Relaxed structures from a DFT study of these cases:
- an O vacancy with added H and F near the interface of HfO2/SiO2 on Si0.75Ge0.25(001) strained to Si
- an O vacancy near the interface of HfO2/SiO2 on Si0.75Ge0.25(001) strained to Si

They can include metastable forms and reference structures, such as a clean host or a free molecule. Learned potentials proposed many of the starting structures, and made any amorphous part.

A periodic cell (FGe22H5Hf33O129Si100), relaxed in r2SCAN:
290
Lattice="10.8885 0 0 0 10.8885 0 1.0626 -0.3853 38.1647" pbc="T T T"
O 2.829 2.774 0.083
O 8.295 8.144 0.13
Si 4.036 3.87 0.227
Si 9.462 9.277 0.204
Si 1.581 1.757 0.331
Si 1.984 7.064 0.296
Si 4.053 9.397 0.282
Si 7.191 6.987 0.404
Si 7.489 1.809 0.489
Si 9.128 3.579 0.488
Ge 2.81 0.063 1.544
Si 0.229 8.143 1.5
Si 8.499 0.058 1.637
Si 5.662 2.779 1.61
Si 3.055 5.513 1.64
Ge 5.571 8.186 1.63
Ge 8.287 5.396 1.736
Ge 0.051 2.76 1.766
Si 4.278 1.382 2.938
Ge 1.541 4.218 2.996
Si 9.792 6.797 2.962
Si 1.501 9.527 2.971
Ge 7.002 9.621 2.967
Si 6.898 4.097 3.136
Si 4.318 6.813 3.111
Si 9.749 1.3 3.176
Ge 8.386 8.168 4.345
Si 5.595 0.046 4.372
Ge 2.914 2.743 4.354
Si 8.326 2.718 4.429
Si 0.183 5.513 4.434
Si 2.893 8.205 4.37
Si 0.238 -0.041 4.471
Si 5.63 5.477 4.515
Si 1.57 1.374 5.799
Si 6.955 1.372 5.754
Si 4.237 4.109 5.786
Si 9.715 4.102 5.778
Si 7.025 6.837 5.816
Si 1.545 6.858 5.756
Si 9.719 9.526 5.777
Si 4.267 9.554 5.766
Ge 8.333 0.009 7.142
Ge 5.588 2.718 7.145
Si 2.945 0.049 7.161
Si 11.078 2.736 7.155
Ge 2.881 5.484 7.162
Si 8.388 5.48 7.165
Si 5.642 8.199 7.158
Ge 11.046 8.152 7.17
Si 9.717 1.379 8.526
Ge 6.978 4.125 8.532
Si 4.3 6.825 8.532
Ge 1.545 9.578 8.536
Si 4.269 1.372 8.589
Si 1.516 4.105 8.55
Si 9.697 6.804 8.598
Si 6.984 9.538 8.565
Si 5.663 0.027 9.941
Si 11.012 0.007 9.911
Ge 8.341 2.715 9.945
Si 2.919 2.79 9.904
Si 11.064 5.449 9.948
Si 5.606 5.467 9.934
Ge 2.949 8.186 9.934
Si 8.338 8.188 9.948
Si 1.523 1.396 11.143
Si 9.672 4.123 11.302
Si 1.549 6.816 11.292
Si 6.953 6.824 11.279
Si 4.335 9.563 11.297
Si 6.99 1.347 11.384
Si 4.285 4.113 11.352
Si 9.675 9.548 11.357
Ge 2.914 0.097 12.53
Ge 11.022 2.658 12.558
Si 5.637 2.721 12.748
Si 2.935 5.533 12.68
Ge 8.288 5.485 12.711
Ge 5.637 8.165 12.741
Si 11.094 8.171 12.658
Si 8.305 -0.019 12.801
Ge 1.528 4.09 13.881
Si 1.598 9.591 13.911
Si 4.266 1.332 14.072
Si 9.749 1.313 14.084
Si 9.723 6.861 14.053
Si 6.952 4.077 14.165
Si 4.174 6.902 14.178
Ge 6.969 9.494 14.32
Si 2.633 2.531 15.218
Si 10.882 5.228 15.234
Si 8.692 2.963 15.332
H 9.71 9.558 15.341
Si 0.527 0.189 15.356
Si 5.723 5.683 15.43
Si 3.23 8.768 15.37
Si 5.027 10.415 15.402
Si 8.776 8.417 15.531
O 1.555 1.414 15.708
O 9.783 4.114 15.8
F 6.93 6.693 15.824
H 0.766 5.832 16.34
O 3.063 3.313 16.578
O 8.173 2.185 16.676
H 5.284 -0.048 16.808
O 11.288 10.369 16.841
O 5.074 5.4 16.894
O 2.48 8.647 16.857
O 8.861 8.038 17.143
Si 1.311 9.371 17.747
O 6.476 3.557 18.038
Si 2.587 3.348 18.123
Si 7.857 2.717 18.172
O 1.067 3.952 18.244
O 10.046 5.905 18.18
Si 5.298 4.633 18.295
Si 9.782 7.493 18.369
O 11.212 8.254 18.38
O 2.674 1.854 18.714
O 9.225 3.465 18.664
O 3.822 4.172 18.816
Si 10.507 4.481 18.821
O 2.019 10.198 18.947
O 7.437 1.513 19.14
O 5.93 5.563 19.461
Si 2.091 0.738 19.713
O 9.001 7.732 19.8
O 0.585 1.256 20.067
O 6.668 10.077 20.151
Si 7.533 0.552 20.423
O 10.734 4.721 20.393
O 9.131 0.264 20.594
Si 6.383 5.186 20.974
O 2.965 0.605 21.06
Si 10.395 1.028 21.222
O 7.829 4.531 21.24
Si 9.197 7.988 21.392
Hf 6 8.804 21.479
O 5.284 4.153 21.611
O 6.381 6.661 21.672
O 10.368 8.952 21.75
O 7.083 1.212 21.819
O 3.257 5.76 21.83
Hf 9.715 4.46 21.997
O 10.033 2.414 22.064
O 4.148 8.235 22.051
O 9.323 6.578 22.247
O 7.858 8.57 22.221
O 2.847 3.148 22.348
O 1.55 7.696 22.315
Si 3.888 4.368 22.366
O 11.037 0.276 22.508
Si 3.014 7.186 22.536
O 5.396 10.279 22.746
Hf 3.152 1.039 22.974
O 11.288 4.813 23.313
Hf 0.692 9.232 23.29
Hf 7.581 6.637 23.497
O 2.582 9.956 23.457
Hf 6.579 0.851 23.707
O 4.908 1.966 23.758
O 1.583 1.813 23.904
O 3.837 4.607 24.022
O 6.467 5.011 23.985
Hf 10.431 1.537 24.125
O 8.857 4.863 24.116
O 8.406 1.985 24.173
O 3.345 7.209 24.212
O 5.879 7.617 24.205
Hf 1.843 3.828 24.341
Hf 4.437 9.193 24.29
O 11.459 7.826 24.825
Hf 10.426 6.031 24.899
O 10.629 10.599 24.9
O 8.727 7.451 24.953
O 6.216 10.147 25.061
O 3.713 0.341 25.221
Hf 7.501 3.608 25.178
Hf 5.039 5.927 25.15
O 10.994 3.074 25.425
O 1.376 5.48 25.634
O 6.582 1.67 25.718
Hf 4.543 2.201 25.896
O 2.715 3.008 26.065
O 5.586 4.013 26.095
Hf 2.153 7.316 26.174
O 3.712 8.773 26.193
O 6.696 6.27 26.489
O 3.756 6.024 26.673
O 8.597 9.765 26.689
O 9.785 5.991 26.773
Hf 6.813 -0.249 26.926
Hf 8.294 7.583 26.949
O 1.45 0.772 27.011
O 1.276 9.116 27.032
Hf 10.516 10.416 26.954
O 7.993 3.755 27.071
Hf 3.015 10.472 27.067
O 9.918 1.449 27.196
Hf 0.932 2.711 27.32
O 4.688 0.881 27.518
O 6.488 8.81 27.722
Hf 6.504 4.91 28.056
O 1.94 6.9 28.235
O 9.968 7.941 28.184
O 7.262 1.126 28.36
O 10.385 3.909 28.366
Hf 8.871 2.491 28.541
O 2.235 3.785 28.481
O 4.899 3.657 28.609
Hf 3.371 5.466 28.654
O 8.017 6.168 28.712
Hf 9.949 5.849 28.914
O 5.218 6.379 29.012
O 2.764 9.717 29.028
O 10.613 10.329 29.037
Hf 0.828 8.507 29.141
Hf 5.592 1.873 29.369
O 0.916 1.861 29.508
O 7.291 3.464 29.566
Hf 5.756 8.32 29.551
O 5.403 10.478 29.824
O 3.721 1.501 30.057
O 11.062 6.931 30.277
O 9.271 1.877 30.437
Hf 2.348 2.962 30.361
O 2.898 5.106 30.541
O 7.372 8.196 30.528
Hf 10.891 0.484 30.747
Hf 3.599 10.356 30.682
O 9.527 4.663 30.895
O 4.391 8.462 31.049
O 0.911 9.356 31.049
O 5.841 2.501 31.4
Hf 7.92 3.238 31.556
O 1.938 0.851 31.761
O 1.043 3.683 31.811
Si 10.564 4.498 32.114
Si 7.699 8.397 32.097
O 3.489 3.373 32.232
O 7.06 4.924 32.227
Hf 11.152 7.863 32.303
O 9.869 0.085 32.437
O 2.379 7.206 32.42
O 9.159 7.835 32.364
O 7.45 9.945 32.467
Hf 2.501 5.178 32.617
Si 4.82 2.595 32.674
O 7.793 1.698 32.787
O 11.221 5.807 32.783
O 6.486 7.584 32.912
O 3.201 9.831 32.86
O 4.251 1.111 33.044
Si 8.395 0.238 33.079
Si 2.738 0.47 33.15
O 4.709 5.936 33.095
Hf 4.04 7.944 33.12
O 9.739 3.58 33.21
Si 6.358 5.931 33.243
O 5.427 3.317 34.006
O 11.183 8.717 34.093
O 1.91 0.775 34.465
O 2.423 5.18 34.579
O 8.246 0.054 34.702
O 7.168 5.83 34.657
Si 9.96 3.427 34.873
O 3.4 7.594 34.976
O 11.488 2.879 35.208
O 8.768 2.498 35.411
O 9.62 4.906 35.414
O 9.242 7.462 35.396
O 3.47 2.538 35.481
Si 5.097 2.792 35.532
Si 10.741 8.13 35.522
Si 1.937 1.958 35.584
Si 8.471 6.052 35.613
Si 2.421 6.432 35.6
Si 7.786 1.23 35.71
O 6.174 1.557 35.663
O 11.802 6.965 35.88
O 5.43 3.785 36.784
O 10.799 9.204 36.772
O 1.839 1.269 37.047
O 2.828 5.857 37.069
O 7.856 5.976 37.114
O 8.107 0.765 37.214
H 5.768 9.587 37.241
H 10.69 3.631 37.336
O 4.001 7.914 37.97

A periodic cell (FGe22H5Hf33O129Si100), relaxed in HSE06:
290
Lattice="10.8885 0 0 0 10.8885 0 1.0626 -0.3853 38.1647" pbc="T T T"
O 2.837 2.757 0.106
Si 4.041 3.852 0.239
O 8.306 8.134 0.154
Si 9.472 9.264 0.215
Si 1.591 1.739 0.341
Si 1.993 7.06 0.299
Si 4.059 9.389 0.291
Si 7.199 6.981 0.413
Si 7.491 1.797 0.504
Si 9.124 3.561 0.506
Si 0.238 8.132 1.508
Si 8.506 0.044 1.642
Ge 2.818 0.051 1.558
Si 5.666 2.767 1.623
Si 3.06 5.503 1.64
Ge 5.575 8.175 1.638
Ge 8.29 5.384 1.747
Ge 0.055 2.745 1.772
Si 4.285 1.37 2.948
Ge 1.545 4.21 2.995
Si 9.802 6.785 2.965
Si 1.506 9.515 2.98
Ge 7.008 9.611 2.972
Si 6.901 4.085 3.144
Si 4.322 6.798 3.116
Si 9.753 1.284 3.182
Ge 8.392 8.155 4.344
Si 5.601 0.035 4.376
Ge 2.918 2.733 4.354
Si 8.333 2.707 4.428
Si 0.188 5.501 4.435
Si 2.899 8.193 4.371
Si 5.635 5.466 4.519
Si 0.244 10.835 4.475
Si 1.575 1.364 5.798
Si 6.961 1.361 5.752
Si 4.24 4.099 5.785
Si 9.721 4.09 5.776
Si 1.551 6.848 5.752
Si 7.031 6.827 5.816
Si 4.272 9.543 5.766
Si 9.724 9.514 5.776
Ge 8.338 -0.001 7.137
Ge 5.593 2.708 7.141
Si 2.952 0.039 7.156
Si 11.083 2.726 7.15
Ge 2.885 5.474 7.158
Si 8.395 5.469 7.16
Ge 11.052 8.14 7.166
Si 5.648 8.19 7.154
Si 9.724 1.369 8.519
Si 1.521 4.094 8.544
Ge 6.984 4.115 8.526
Si 4.307 6.815 8.525
Ge 1.551 9.569 8.529
Si 4.274 1.361 8.584
Si 9.703 6.792 8.593
Si 6.989 9.528 8.559
Si 5.67 0.017 9.931
Si 11.017 -0.003 9.901
Ge 8.347 2.704 9.937
Si 2.925 2.781 9.894
Si 11.071 5.438 9.939
Si 5.61 5.458 9.923
Ge 2.957 8.178 9.926
Si 8.344 8.179 9.936
Si 1.528 1.388 11.128
Si 4.29 4.104 11.338
Si 9.679 4.115 11.29
Si 1.555 6.807 11.281
Si 6.957 6.817 11.261
Si 9.681 9.54 11.343
Si 4.344 9.556 11.287
Si 6.994 1.337 11.374
Ge 2.92 0.091 12.514
Ge 11.026 2.646 12.543
Si 11.098 8.162 12.641
Si 5.639 2.713 12.732
Si 2.945 5.528 12.665
Ge 8.293 5.48 12.69
Ge 5.646 8.156 12.727
Si 8.311 -0.031 12.786
Ge 1.536 4.082 13.86
Si 1.605 9.579 13.889
Si 9.727 6.855 14.033
Si 4.271 1.324 14.056
Si 9.752 1.3 14.069
Si 6.957 4.072 14.139
Si 4.183 6.895 14.163
Ge 6.98 9.484 14.304
Si 2.636 2.521 15.201
Si 10.881 5.217 15.205
Si 0.534 0.177 15.33
Si 8.691 2.956 15.306
Si 3.24 8.763 15.345
H 9.724 9.55 15.312
Si 5.737 5.676 15.41
Si 5.035 10.405 15.375
Si 8.788 8.41 15.516
O 1.558 1.402 15.673
O 9.778 4.108 15.759
F 6.938 6.692 15.798
H 0.752 5.817 16.32
O 3.056 3.298 16.563
O 8.166 2.192 16.653
H 5.288 -0.062 16.783
O 2.498 8.65 16.834
O 11.302 10.359 16.814
O 5.103 5.381 16.875
O 8.884 8.039 17.129
Si 1.331 9.373 17.722
O 6.476 3.536 18.047
Si 2.587 3.352 18.108
Si 7.867 2.713 18.153
O 1.073 3.962 18.233
O 10.068 5.915 18.175
Si 5.308 4.623 18.282
Si 9.805 7.501 18.356
O 11.235 8.259 18.36
O 9.228 3.478 18.628
O 2.667 1.866 18.713
O 3.826 4.175 18.788
Si 10.512 4.484 18.807
O 2.036 10.206 18.917
O 7.474 1.502 19.122
O 5.934 5.551 19.45
Si 2.093 0.737 19.698
O 9.033 7.747 19.789
O 0.583 1.232 20.057
O 6.672 10.079 20.135
Si 7.54 0.548 20.41
O 10.723 4.702 20.381
O 9.133 0.255 20.604
O 2.963 0.61 21.044
Si 6.379 5.183 20.966
Si 10.399 1.019 21.218
O 7.82 4.53 21.246
Si 9.204 7.981 21.385
Hf 6.002 8.799 21.456
O 5.275 4.161 21.605
O 6.374 6.658 21.659
O 7.079 1.209 21.8
O 3.253 5.767 21.836
O 10.36 8.941 21.782
Hf 9.711 4.455 21.99
O 4.159 8.235 22.049
O 10.04 2.405 22.057
O 9.319 6.567 22.228
O 7.855 8.551 22.197
O 1.563 7.71 22.314
O 2.849 3.158 22.351
Si 3.887 4.377 22.366
O 11.045 0.273 22.504
Si 3.022 7.195 22.537
O 5.425 10.259 22.741
Hf 3.143 1.044 22.958
O 11.275 4.804 23.313
Hf 0.703 9.236 23.296
O 2.599 9.963 23.449
Hf 7.579 6.633 23.484
Hf 6.584 0.851 23.69
O 4.9 1.945 23.743
O 1.582 1.823 23.889
O 3.841 4.611 24.019
O 6.471 5.012 23.99
Hf 10.437 1.544 24.114
O 8.854 4.864 24.107
O 8.407 1.988 24.165
O 3.352 7.217 24.209
O 5.884 7.609 24.209
Hf 1.844 3.833 24.342
Hf 4.449 9.195 24.287
O 11.462 7.829 24.825
Hf 10.424 6.033 24.892
O 8.727 7.437 24.944
O 10.64 10.613 24.9
O 6.221 10.157 25.059
O 3.713 0.339 25.229
Hf 7.5 3.61 25.18
Hf 5.045 5.922 25.156
O 11.003 3.067 25.424
O 1.376 5.486 25.619
O 6.579 1.678 25.695
Hf 4.542 2.192 25.878
O 2.716 3.007 26.055
O 5.587 4.011 26.097
Hf 2.158 7.317 26.173
O 3.71 8.777 26.187
O 6.699 6.268 26.495
O 3.755 6.028 26.672
O 8.61 9.763 26.684
O 9.786 5.994 26.768
Hf 6.828 -0.247 26.92
Hf 8.303 7.577 26.944
O 1.459 0.771 27.02
O 1.283 9.119 27.035
Hf 10.529 10.425 26.952
O 7.987 3.752 27.075
Hf 3.021 10.47 27.073
O 9.931 1.453 27.207
Hf 0.937 2.708 27.322
O 4.695 0.893 27.511
O 6.506 8.82 27.726
Hf 6.512 4.915 28.061
O 1.943 6.898 28.229
O 9.977 7.929 28.183
O 7.263 1.135 28.348
O 10.388 3.91 28.364
Hf 8.874 2.495 28.543
O 2.242 3.78 28.481
O 4.91 3.673 28.628
Hf 3.378 5.464 28.654
O 8.026 6.17 28.709
Hf 9.958 5.854 28.909
O 5.217 6.391 29.009
O 2.773 9.714 29.035
O 10.623 10.323 29.032
Hf 0.833 8.506 29.138
Hf 5.597 1.876 29.366
O 0.922 1.863 29.521
O 7.298 3.46 29.573
Hf 5.768 8.329 29.553
O 5.406 10.48 29.813
O 3.731 1.503 30.06
O 11.066 6.931 30.274
O 9.268 1.865 30.431
Hf 2.356 2.965 30.363
O 2.895 5.099 30.537
O 7.379 8.209 30.536
Hf 10.893 0.479 30.744
Hf 3.611 10.362 30.685
O 9.543 4.641 30.916
O 0.903 9.351 31.046
O 4.413 8.477 31.058
O 5.855 2.488 31.408
Hf 7.93 3.232 31.562
O 1.947 0.838 31.762
O 1.064 3.679 31.824
Si 10.584 4.486 32.13
Si 7.715 8.4 32.102
O 3.511 3.38 32.222
O 7.074 4.914 32.246
Hf 11.162 7.856 32.303
O 9.881 0.088 32.438
O 2.399 7.206 32.421
O 9.173 7.838 32.359
O 7.468 9.943 32.483
Hf 2.518 5.18 32.617
Si 4.829 2.591 32.675
O 7.816 1.697 32.795
O 11.243 5.803 32.776
O 6.509 7.582 32.916
O 3.216 9.833 32.862
O 4.251 1.112 33.04
Si 8.413 0.238 33.087
O 4.734 5.945 33.102
Hf 4.057 7.945 33.124
Si 2.744 0.466 33.151
O 9.775 3.575 33.237
Si 6.381 5.933 33.252
O 5.426 3.302 34.014
O 11.186 8.703 34.098
O 1.918 0.774 34.465
O 2.443 5.191 34.577
O 8.265 0.054 34.709
O 7.187 5.834 34.665
Si 9.983 3.418 34.896
O 3.421 7.598 34.978
O 11.509 2.87 35.239
O 8.796 2.483 35.426
O 9.627 4.892 35.438
O 9.264 7.446 35.41
O 3.485 2.515 35.496
Si 5.108 2.774 35.539
Si 10.757 8.121 35.53
Si 1.953 1.941 35.598
Si 8.486 6.045 35.627
Si 2.445 6.438 35.6
Si 7.805 1.225 35.718
O 6.195 1.55 35.662
O 11.828 6.968 35.883
O 5.438 3.758 36.798
O 10.809 9.187 36.784
O 1.862 1.242 37.054
O 2.845 5.862 37.069
O 7.865 5.976 37.123
O 8.11 0.765 37.225
H 5.774 9.58 37.251
H 10.677 3.608 37.35
O 4.002 7.915 37.983
